First-principles data

* amorphous InGaZnO4 with a low mass density of 5.53 g cm⁻³, O atom (bonded to 1 In, 1 Ga and 1 Zn at 1.86 to 2.10 Å), defect-free, melt-quenched sample 8: r2SCAN with semicore states (remark: such values missed their lab check; a learned potential made the glass) ¹⁷O quadrupolar coupling constant C_Q 4.33 MHz
* gaseous HF, name: hydrogen fluoride: ωB97M-V//ωB97X-D3(BJ) cation relaxation energy (E_relaxed − E_neutral geometry) -0.17 eV
* a-Si2N2O with mixed termination (1.7 NH2 + 3.4 OH + 3.4 NH per nm²), SnCl4 adsorbed, at a gas pressure of 10 Pa, in a 1.18 nm² simulation cell: transition-state theory on HSE06-D3(BJ)//r2SCAN+rVV10 (remark: not checked against measurements; one patch of a glass that a learned potential made; the slab has a lower form) log10 θ_mol,eq (fractional, non-reactive) at 250 °C -2.3
* reaction tmm* → CH2C(CH)CH2* + H* on Si-terminated tetragonal MoSi2(112), tmm: trimethylenemethane: r2SCAN+rVV10//rev-vdW-DF2 (remark: not checked against measurements) energy change of the surface reaction, each species adsorbed on its own -0.01 eV
* substitutional Al on Cu sites at the (112)[1-10] symmetric tilt grain boundary of θ-phase CuAl2, antisite areal density 1/0.83 nm⁻²: RPBE (remark: not checked against measurements) solute binding energy at the most stable site relative to a substitutional site in bulk CuAl2, negative if bound -0.12 eV
* the gas-phase dissociative ionization e⁻ + SiCl2(NCO) → SiCl2⁺ + NCO + 2 e⁻: ωB97M-V//ωB97X-D3(BJ) (remark: not checked against measurements) thermochemical threshold E_th(0 K) 12.61 eV
* Al(C2H5)3F* + IrF5* -> Al(C2H5)2F* + Ir(C2H5)F5* on Al/Ir-terminated IrAl (110): harmonic transition-state theory on r2SCAN+rVV10//rev-vdW-DF2 (remark: the same calculation in rev-vdW-DF2 missed its lab check on barriers; a lower path, on which other bonds change too, may exist; only an estimate, as no saddle converged; further bonds break past the saddle) common logarithm of the rate constant of the back reaction in s⁻¹ per site, at 300 °C and unit coverages -4.4
* amorphous HfO2 with 6.7 OH per 100 Å² of surface, tricarbonyl(trimethylenemethane)ruthenium adsorbed on a full inhibitor layer of bis(dimethylamino)dimethylsilane (bound by SiMe2(NMe2)2 + H* → SiC4H12N* + C2H7N; 1.7 per nm²), less one molecule per cell,, at a gas pressure of 10 Pa, in a 1.19 nm² simulation cell: transition-state theory on r2SCAN+rVV10 (remark: not checked against measurements; one patch of a glass that a learned potential made; with estimated vibrations) log10 θ_mol,eq (fractional, non-reactive) at 250 °C -4.2
* Ta vacancy in a stack of amorphous HfO2 between TaN(001) electrodes with 4.8 more O per nm², topmost electrode plane facing the oxide at interface 1, 5 N + 1 O ligands, N_s = 8.0×10¹³ cm⁻²: r²SCAN (remark: one site in one model; includes a wider rearrangement of the stack; only its sign was checked against measurements) electron barrier shift (positive for an increase in effective work function) 0.16 eV
* hydroxylated monoclinic ZrO2(-111), with 4.5 bridging OH per nm², carrying the product of Mo(CO)6 → Mo(CO)5* + CO, H2 adsorbed, 1.33 nm² surface unit cell: transition-state theory on ωB97M-V//r2SCAN+rVV10 (remark: not checked against measurements) log10 of the first-order rate constant for molecular desorption in s⁻¹ at 150 °C 12.6, log10 of the first-order rate constant for molecular desorption in s⁻¹ at 250 °C 12.9, log10 of the first-order rate constant for molecular desorption in s⁻¹ at 350 °C 13.1
* amorphous SiO2 with 4.1 OH per 100 Å² of surface, reaction O-H* + Ru(EtCp)(dmpd) → O-Ru(dmpd)* + EtCpH (Ru(EtCp)(dmpd) = (2,4-dimethylpentadienyl)(ethylcyclopentadienyl)ruthenium), at a gas pressure of 10 Pa, in a 1.45 nm² simulation cell: transition-state theory on rev-vdW-DF2//r2SCAN+rVV10 (remark: this method missed its lab check on sticking probabilities; an approximate top, which may be no true saddle; one patch of a glass that a learned potential made; the saddle may be that of another motion; the slab has a lower form; with estimated vibrations) log10 of the rate constant from the adsorbed state in s⁻¹ at 250 °C 0.1
* ZnO (zinc monoxide) [P63mc], I1 stacking fault on (0001), ε_zz = +3% (z ∥ plane normal), enthalpy at the corresponding fixed σ_zz: LDA on r2SCAN geometries −eΔφ across the fault, going toward the cation face (φ = electrostatic potential) -0.051 eV
* AlH(N(CH3)2)2(ad) on the (110) face of CoAl ending in a mixed Al–Co layer: r2SCAN+rVV10//rev-vdW-DF2 (remark: the same calculation in rev-vdW-DF2 missed its lab check on binding energies; some starts fell apart, so it may be short-lived; the slab's lower magnetic state isn't used) harmonic free energy of adsorption at 10 Pa and 200 °C -2.09 eV, harmonic free energy of adsorption at 10 Pa and 300 °C -1.79 eV, harmonic free energy of adsorption at 10 Pa and 400 °C -1.48 eV
* hydroxylated α-Al2O3 (0001) facet with bridge-bonded OH at a surface concentration of 15.3/nm², Ti atom (bonded to 4 Br, and to 3 O of the surface) of intact adsorbed TiBr4, surface coverage 0.73 nm⁻²: HSE06 ΔSCF on r2SCAN+rVV10 geometries (remark: not checked against measurements; less sure, as electrons probably drifted into a level that the hole pulls down; less sure for a transition metal in a compound) Ti 2p3/2 binding energy shift relative to Ti bonded to 4 Br in gas-phase TiBr4 -2.19 eV
* adsorbed 1,3-C6H8 (cyclohexadiene) on W(110), chd: 1,3-cyclohexadiene: r2SCAN+rVV10//rev-vdW-DF2 (remark: the same calculation in rev-vdW-DF2 missed its lab check) E_ads (negative if bound) -3.20 eV, E_form using CH4 gas and H2 gas as references 4.20 eV
* yttrium and tantalum co-doped ZrO2, antipolar orthorhombic phase (Pbca), at 6.25% and 6.25% of cation sites, respectively, in-plane lattice fixed to the polar phase's (001) plane at +2% biaxial strain, most stable orientation of this phase, one Zr28Y2Ta2O64 special quasirandom structure: LDA (remark: not checked against measurements) shortest lattice parameter of the pseudocubic cell 4.910 Å, length of the middle pseudocubic axis 5.124 Å, longest pseudocubic lattice constant 5.320 Å
* a-InGaZnO (In:Ga:Zn = 1:3:2), O atom (of a hydroxyl; neighbours Ga at 1.88 Å (which has 4 O), In at 2.14 Å (5 O); H at 1.007 Å; 1.01 Å from the defect) at interstitial H (charge +1; as a hydroxyl; nearest metals Ga at 2.4 Å, In at 2.7 Å, In at 2.7 Å, Ga at 3.0 Å and Zn at 3.3 Å): HSE06 on r2SCAN geometries (remark: such values missed their lab check; a learned potential made the glass) ¹⁷O quadrupolar coupling constant C_Q 6.02 MHz, electric field gradient asymmetry parameter 0.54
* uncovered (111) face of aluminum, surface Al atom (bonded to 9 Al, and to O of the adsorbate; 0.2 Å above the adsorbate-free surface's top heavy atom; one of 3 alike) beside intact adsorbed O3, surface coverage 0.91 nm⁻²: r2SCAN on r2SCAN+rVV10 geometries (remark: at best metastable, as a reacted form is lower) Bader atomic charge q(Al) in the electronic ground state 0.70 e, final-state Bader charge of Al, including the core-hole charge -0.55 e, range (max − min) of Al 2p3/2 shifts over like atoms in the initial-state approximation 0.36 eV
* silicon (100) surface in the 2×1 reconstruction with one chlorine atom at each end of every dimer, etch step Cl2(g) → Cl (on a further Si) + Cl (on a further Si), with the surface's Si-Si parted (the first reaction of Cl2 near the C-Si back bond of (*Si)2CCl2; once the site has reacted with 1 Cl2; C in place of the reacting Si atom), 1.18 nm² supercell: HSE06-D3(BJ)//r2SCAN+rVV10 (remark: includes the strain of a crowded layer; its k-points omit Γ, so the gap may be too wide) computed thin-slab bandgap (before the etch step, surface states included) 1.97 eV, highest occupied level of the slab relative to the vacuum level before reaction -6.54 eV, lowest unoccupied level of the slab relative to the vacuum level before reaction -4.57 eV, computed gap between the highest occupied and lowest unoccupied levels of the thin slab at the TS, including surface states 1.75 eV, computed post-reaction thin-slab bandgap (products adsorbed, surface states included) 2.09 eV
* amorphous MoO3 with 4.1 OH per nm² (a model of molybdenum's native oxide), reaction H2 → H* + H*, 1.46 nm² cell: r2SCAN+rVV10 (remark: this method missed its lab check on barriers; one patch of a glass that a learned potential made) energy barrier with respect to the adsorbed state 1.64 eV, transition-state energy relative to the separated reactants 1.52 eV
* elementary step CH2C* → CHC* + H* on the N-terminated (10-11) surface of ε-phase TaN: r2SCAN+rVV10//rev-vdW-DF2 (remark: not checked against measurements) energy change of the surface reaction, each species adsorbed on its own -0.58 eV
* the gas-phase dissociation RuF3(OH) → RuF2(OH) + F: CCSD(T)//ωB97X-D3(BJ) (remark: not checked against measurements; a ground state's spin is unsure) bond strength (BDE, 0 K) 3.50 eV
* 4H-carborundum, (V_{C} + V_{Si}) complex, 4H polytype, charge -1, spin 1/2, on the quasi-cubic site of C and the quasi-cubic site of Si, about Cs symmetry, nucleus: Si with 4 C at 1.78 to 1.91 Å, 3.69 Å from the atom with the most spin, mean of 2 alike: DD-PBE0 on HSE06 geometries ∫(ρ↑ − ρ↓) dV over the atom's Voronoi cell -0.001 electrons
* elementary step CH4* → CH3* + H* on the Al-terminated (110) surface of γ-TiAl: harmonic transition-state theory on RPBE//rev-vdW-DF2 (remark: a lower minimum than the products' lies just after the saddle) common logarithm of the rate constant of the back reaction in s⁻¹ per site, at 300 °C and unit coverages 0.3
* Pt2Si (diplatinum silicide) [I4/mmm], cleavage on the (100) plane, cleaved between atomic layers 1.97 Å apart, each surface terminated by both Pt and Si: r²SCAN energy per unit area to pull the two half-crystals rigidly apart by 1.4 Å 2.846 J/m2, energy per unit area to pull the two half-crystals rigidly apart by 1.9 Å 3.228 J/m2, energy per unit area to pull the two half-crystals rigidly apart by 2.6 Å 3.460 J/m2, energy per unit area to pull the two half-crystals rigidly apart by 3.6 Å 3.565 J/m2, unrelaxed cleavage energy at full separation 3.596 J/m2
* RuCp(CO) adsorbed on Ru(10-11): RPBE//rev-vdW-DF2 (remark: the same calculation in rev-vdW-DF2 missed its lab check) formation energy w.r.t. Ru(s) + CH4(g) + H2O(g) + H2(g) 6.79 eV
* gaseous CMe4, name: neopentane: CCSD(T)//ωB97X-D3(BJ) vertical IE 11.41 eV, adiabatic ionization energy 10.12 eV
* RuO4 on defective single-layer MoS2 (unsupported), with 1 in 16 S sites of the top S layer vacant, molecularly adsorbed at 0.72 per nm²: r2SCAN+rVV10 (remark: at best metastable, as a reacted form is lower in r2SCAN+rVV10) surface deformation energy 0.00 eV, adsorbate distortion energy 0.01 eV, adsorbate-surface interaction energy E_int at the adsorbed geometry -0.46 eV, nonlocal dispersion component of E_ads -0.28 eV, ΔE_ZPE on adsorption 0.00 eV, maximum harmonic frequency of the adsorbate 977 cm-1
* H⁻ + HNO⁺ ion-pair channel of gas-phase H2NO under electron impact: ωB97M-V//ωB97X-D3(BJ) (remark: not checked against measurements) thermochemical threshold E_th(0 K) 12.13 eV
* [Al(H2O)6]³⁺(aq) + H3SiO4⁻(aq) ⇌ [Al(H3SiO4)(H2O)5]²⁺(aq) + H2O, ligand, in any protonation state: silicate: ωB97M-V/SMD//B3LYP-D4 with 12 explicit outer waters plus a DLPNO-CCSD(T) correction found without them (remark: the same calculation in ωB97M-V/SMD missed its lab check; the method's mean absolute error on like measurements is 2.3 log units) lg K for complex formation at 25 °C 5.0
* product complex of the gas-phase abstraction MoH2Cp2 + H → MoHCp2 + H2, spin doublet: ωB97M-V//ωB97X-D3(BJ) (remark: not checked against measurements) enthalpy at 298 K with respect to the infinitely separated reactants -155.6 kJ mol⁻¹
* gas-phase dissociative electron attachment e⁻ + MoCp2Br2 → MoCpBr2 + Cp⁻: r2SCAN-D4//ωB97X-D3(BJ) (remark: not checked against measurements) thermochemical threshold E_th(0 K) 0.70 eV